First-principles data

Formula  Space group  System  Functional  Remark  Result
RbCrTiV2O8  P-1  -  Boltzmann equation in r²SCAN+U  without scattering by spins  lattice thermal conductivity anisotropy κ$_{max}$/κ$_{min}$ at 300 K (r2SCAN+U) 2.9; smallest eigenvalue of the κ$_{lat}$ tensor (r2SCAN+U, T = 300 K) 2.99 W m⁻¹ K⁻¹; orientation-averaged phonon thermal conductivity at T = 300 K from r²SCAN+U Boltzmann transport calculations 5.01 W m⁻¹ K⁻¹
RbCoMn2O6  P-31m  temperature: 300  Boltzmann equation in r²SCAN+U  -  lattice thermal conductivity anisotropy κ$_{max}$/κ$_{min}$ at 300 K (r2SCAN+U) 24.3; r2SCAN+U average phonon linewidth-to-frequency ratio at 300 K 0.7 %; wave-like tunneling fraction of the lattice thermal conductivity at 300 K from the Boltzmann transport equation with r2SCAN+U 1.00 %
triclinic iron(II) dithionate (FeS$_2$O$_6$)  P-1  -  Boltzmann equation in r²SCAN+U  without scattering by spins  lattice thermal conductivity anisotropy κ$_{max}$/κ$_{min}$ at 300 K (r2SCAN+U) 1.6; smallest eigenvalue of the κ$_{lat}$ tensor (r2SCAN+U, T = 300 K) 1.67 W m⁻¹ K⁻¹; orientation-averaged phonon thermal conductivity at T = 300 K from r²SCAN+U Boltzmann transport calculations 2.08 W m⁻¹ K⁻¹
orthorhombic PtFeKO$_4$  Pnma  -  Boltzmann equation in r²SCAN+U  without scattering by spins  lattice thermal conductivity anisotropy κ$_{max}$/κ$_{min}$ at 300 K (r2SCAN+U) 19.4; smallest eigenvalue of the κ$_{lat}$ tensor (r2SCAN+U, T = 300 K) 1.03 W m⁻¹ K⁻¹; orientation-averaged phonon thermal conductivity at T = 300 K from r²SCAN+U Boltzmann transport calculations 8.48 W m⁻¹ K⁻¹